HSE06 with spin–orbit coupling gives holes in Ni4Ti3Sb4 (No. 121) a Seebeck coefficient S at T = 300 K and doping concentration 1e+18 cm⁻³ of 576 μV/K, a Seebeck coefficient S at T = 300 K and doping concentration 1e+19 cm⁻³ of 378 μV/K, a Seebeck coefficient S at T = 300 K and doping concentration 1e+20 cm⁻³ of 189 μV/K and a Seebeck coefficient S at T = 300 K and doping concentration 1e+21 cm⁻³ of 86 μV/K.
HSE06 with spin–orbit coupling predicts that CaBe2P2 (P-3m1) has a thermoelectric power of the undoped crystal parallel to the a axis at 900 K of -126 μV/K and a c-axis Seebeck coefficient α_c (undoped, T = 900 K) of 670 μV/K.
DFT-r2SCAN predicts that γ-Zn3P2O8 (No. 14) has a Zn a-axis RMS displacement at 298 K of 0.094 Å, an rms vibrational amplitude of Zn in the b direction at 298 K of 0.090 Å, a root mean square atomic displacement (Zn, ∥ c, 298 K) of 0.101 Å, a P a-axis RMS displacement at 298 K of 0.073 Å, an rms vibrational amplitude of P in the b direction at 298 K of 0.081 Å and a root mean square atomic displacement (P, ∥ c, 298 K) of 0.085 Å.
DFT-r2SCAN gives orthorhombic W3In2O12 a highest longitudinal-optic (LO) polar mode frequency of 1027 cm-1.